{"formula": "α-cristobalite SiO₂(101) with single silanols (one OH per surface Si) at 4.9 per nm²", "case": "reaction O-As(OEt)2* + Sb(SiMe3)3 → O-As(OEt)(Sb(SiMe3)2)* + SiMe3(OEt) (ligand swap with a co-reactant; following O-H* + As(OEt)3 → O-As(OEt)2* + EtOH; the grafted As is bonded to one O of the surface), cell cross-section 1.63 nm² parallel to the surface", "xc": "RPBE//r2SCAN+rVV10", "remark": "not checked against measurements", "precursor-state adsorption energy before reaction (negative = bound) [eV]": 0.24, "energy of reaction between isolated reactants and isolated products [eV]": -0.47, "ΔE_rxn from the separated reactants to the separated products, at the most favourable site found [eV]": -0.25, "pre-desorption reaction energy, from separated reactants to adsorbed products [eV]": -0.04, "desorption energy of the gaseous product [eV]": -0.43}